- otherwise H-covered Si(110), cell's unreacted Si-H bonds (8, held in place) around the step Cl* + H* → HCl(g) (at two bonded surface atoms (Si-Cl and Si-H)), 1.3 nm² cell: PBEsol Born charges (remark: not checked against measurements; rough, from few k-points) integrated molar absorption coefficient summed over their IR stretching bands (before the step, field normal to the surface) 54 km/mol
- NH₃-facilitated reaction of water with SiH(SiH₃)₂-SiH₃ (a silicon cluster model) that breaks the Si–Si bond in aqueous solution, associative pathway, 3 additional explicit waters, etchant concentration 1 mol/L: ωB97M-V/C-PCM//B3LYP-D4 (remark: this method missed its lab check) relative Gibbs energy of the post-reaction complex (25 °C, separated reactants as zero) -22.6 kJ mol⁻¹
- a-Si₃N₄ slab terminated by NH₂ (4.3 nm⁻²) and NH (4.3 nm⁻²), methoxo(methyl)bis(methylcyclopentadienyl)hafnium adsorbed on a full inhibitor layer of acetic acid (bound by AcOH + NH2* → C2H3O2* + NH3; 4.3 per nm²), simulation cell cross-section 1.16 nm²: transition-state theory on rev-vdW-DF2//r²SCAN+rVV10 (remark: not checked against measurements; one patch of a glass that a learned potential made; the slab has a lower form; with estimated vibrations) E_a(molecular desorption, 250 °C) in the Arrhenius rate law 0.63 eV, lg(k_des/s⁻¹), molecular desorption, T = 150 °C 11.2, lg(k_des/s⁻¹), molecular desorption, T = 250 °C 12.7
- Sc on Mo's site in free-standing monolayer 2H-MoTe2: dielectric-dependent range-separated hybrid r²SCAN (remark: a charge is only barely stable; such values missed their lab check) ε(0/1+) − E_v 0.08 eV, E_c − ε(0/1+) 1.82 eV, ε(+1/0) vs. vacuum -5.31 eV
- second transition state in the aqueous cleavage of the Si-N bond of Si(OH)3-NHSiH3 (a cluster model of silicon nitride) by HF2⁻ with NH4⁺, 3 further explicit waters, etchant at 1 mol/L, its parts already together, associative path; at this point: H transfer: ωB97M-V/SMD//B3LYP-D4 Wiberg bond order (WBO) of the silicon–nitrogen bond to the leaving group 0.60, intrinsic atomic orbital (IAO) charge on the Si center 1.88 e, intrinsic atomic orbital (IAO) charge of the departing nitrogen -1.08 e
- orthorhombic GaAu₂ (Cmc2₁), r2SCAN cell and atomic positions, with b > c > a: LAK Fermi velocity averaged over the Fermi surface 8.93 ×10⁵ m/s
- electron-induced loss of a singly charged bromine cation from gas-phase FeBr(CO)₃ leaving neutral Fe(CO)₃ and 2 free electrons: ωB97M-V//ωB97X-D3(BJ) (remark: not checked against measurements; a ground state's spin is unsure) thermochemical threshold at 0 K 14.78 eV
- SiMe3Cl adsorbed on TiN(111), with a full layer of O in the places of the next N, and H on one O in three, coverage 1.08 × 10¹⁴ cm⁻², molecular state: rev-vdW-DF2 (remark: not checked against measurements; an idealized termination) electronic adsorption energy ΔE_ads, exothermic negative -0.56 eV
- amorphous Al₂O₃ with 7.2 F atoms/nm², surface Al atom (bonded to F and 3 O; 1.6 Å below the adsorbate-free surface's top heavy atom) beside intact adsorbed AlMe3, surface coverage 0.90 nm⁻²: HSE06 ΔSCF on r²SCAN+rVV10 geometries (remark: its lab check passed, but had no case like this; one small patch, and a learned potential made the glass; the surface is metastable, as it has a lower form; partly dissociated, with a bond stretched by over 18%; at best metastable, as a reacted form is lower; a bond of the surface opens) Al 2p3/2 binding energy shift relative to the substrate peak -0.05 eV
- H-covered Si(001)-2×1, strained by +1.5% in its plane, reaction C (second layer) + Si (top layer) → C (top layer) + Si (second layer) (direct exchange between the top two layers; the two bonded atoms swap places directly, with no adatom or vacancy to help), 2.44 nm² cell: transition-state theory on rev-vdW-DF2//r²SCAN+rVV10 (remark: not checked against measurements) log10 k (k in s⁻¹) at 400 °C -8.4, log10 k (k in s⁻¹) at 600 °C -3.4, log10 k (k in s⁻¹) at 800 °C -0.2, log10 k (k in s⁻¹) at 1000 °C 2.0
- bare (101̄0) face of AlN, S atom (bonded to 6 F) of intact adsorbed SF6, surface coverage 1.08 nm⁻²: r²SCAN+rVV10 (remark: at best metastable, as a reacted form is lower) minimum S–F bond length 1.56 angstrom, length of the longest sulfur–fluorine bond 1.65 angstrom, vertical position with respect to the top non-H surface atom prior to adsorption 3.2 angstrom
- the gas-phase oxidative addition Rh(C2H4)(acac) + SiH2Cl2 → Rh(SiH2Cl)(C2H4)(acac)Cl, acac: acetylacetonate: transition-state theory with Eckart tunneling on PW6B95-D3(BJ)//ωB97X-D3(BJ) (remark: the same calculation in ωB97M-V missed its lab check on rates; in ωB97M-V at 300 °C it's limited by collisions, so only an upper bound; overstated, as the saddle lies below the reactants; may be far slower at low pressure) common logarithm of the high-pressure limiting rate coefficient in cm³ molecule⁻¹ s⁻¹ at 100 °C -9.6, common logarithm of the high-pressure limiting rate coefficient in cm³ molecule⁻¹ s⁻¹ at 200 °C -9.5, common logarithm of the high-pressure limiting rate coefficient in cm³ molecule⁻¹ s⁻¹ at 300 °C -9.5, common logarithm of the high-pressure limiting rate coefficient in cm³ molecule⁻¹ s⁻¹ at 400 °C -9.7
- atomic O on the Ir(111) surface, 1.7 O atoms/nm², most stable site: BEEF-vdW on rescaled rev-vdW-DF2 geometries (remark: the same calculation in rev-vdW-DF2 missed its lab check on pure metals) formation energy of adsorbed O from H₂O(g) with H₂(g) as by-product (negative means exothermic) 0.62 eV
- isolated slab with 6 metal-atom layers built from bulk P21/c ZrO₂ in the (100) orientation, after adsorption of 4 H₂O per 28 Å² on each of the two surfaces: HSE06 on r²SCAN+rVV10 geometries (remark: not checked against measurements) energy measured from the monoclinic (P21/c) bulk and a reservoir of free H₂O at 0 K -175.2 meV per cation
- RuCpEt(CO)2 adsorbed on W(110), with half a layer of O in threefold hollows (2×1), coverage 0.88 per nm², intact: r²SCAN+rVV10 (remark: not checked against measurements) electronic adsorption energy ΔE_ads, exothermic negative -1.55 eV
- amorphous HfOF2, reaction Hf(hfac)* + 3 F* → Hf vacancy + HfF3(hfac)(g) at a top Hf atom (originally bonded to 6 F), 1.39 nm² cell: r²SCAN+rVV10 (remark: not checked against measurements; a state may be metastable; one site of one small amorphous model) desorption energy (E_des) of the etch product 3.13 eV